Calculated properties

MgZnO2 (space group Cm, No. 8), -0.8% biaxial strain in the (001) plane by PET-OMat-S (machine-learned potential) → E(ε) − E(0) 0.877 meV per atom, mean in-plane stress σ∥ (positive = tensile) -1.449 GPa